Calculations on a (0001)-oriented surface of MgRhF6 (magnesium rhodium fluoride) (R-3, No. 148) (terminated by a half layer of Mg over 3 F) with r2SCAN meta-GGA yield a theoretical electronic band gap of the surface of 0.18 eV.
Calculations on a (100)-oriented surface of MgAl4O7 (magnesium aluminum oxide) (C2/c, No. 15) (terminated by O over Al) with r2SCAN meta-GGA yield a theoretical electronic band gap of the surface of 4.71 eV.
Calculations on a (102)-oriented surface of Ba2ErCl7 (barium erbium chloride) (P2_1/c, No. 14) (terminated by 2 Cl over Cl) with r²SCAN+rVV10 (remark: 4f levels left out) yield a theoretical electronic band gap of the surface of 5.23 eV.
With r²SCAN+U, we obtain for the alpha-NiMoO4(110) surface (terminated by 2 O over NiO) a theoretical electronic band gap of the surface of 2.88 eV.
With r²SCAN+U, we obtain for the β-Ni2As2O7(110) surface (C2/m, No. 12) (terminated by 2 O over Ni) a theoretical electronic band gap of the surface of 3.12 eV.
Calculations on the NaCl-type TmN(210) surface (terminated by TmN over TmN) with r2SCAN meta-GGA (remark: 4f levels left out) yield a theoretical electronic band gap of the surface of 0.51 eV.
Calculations on the BaSnSiSe4(10-1) surface (P2_1/m, No. 11) (terminated by Sn over Se) with r²SCAN+rVV10 yield a theoretical electronic band gap of the surface of 2.12 eV.
With r²SCAN+rVV10, we obtain for the vacancy-ordered double perovskite Cs2SnCl6(110) surface (Fm-3m, No. 225) (terminated by 2 Cl over Cs2SnCl2) a theoretical electronic band gap of the surface of 2.88 eV.
With r²SCAN+rVV10, we obtain for a (0001)-oriented surface of SrBi2Te4 (strontium bismuth telluride) (R-3m, No. 166) (terminated by Te over Bi) a theoretical electronic band gap of the surface of 0.91 eV.
With r2SCAN meta-GGA, we obtain for the ordered MgSe0.5S0.5(11-20) surface (P3m1, No. 156) (terminated by Mg2SeS over Mg2SeS) a theoretical electronic band gap of the surface of 3.54 eV.
With r2SCAN meta-GGA, we obtain for the BaBiBS4(20-1) surface (C2/m, No. 12) (terminated by Ba over S) a theoretical electronic band gap of the surface of 2.34 eV.
With r²SCAN+rVV10, we obtain for the ordered Cd0.8Zn0.2Se(11-20) surface (R3m, No. 160) (terminated by Cd4ZnSe5 over Cd4ZnSe5) a theoretical electronic band gap of the surface of 1.05 eV.